DFT results

Task: estimate the r2SCAN+rVV10 result for a (041)-oriented surface of yttrium selenide YSe₅ [Cmcm].
Answer: surface energy per unit area 0.2 J/m^2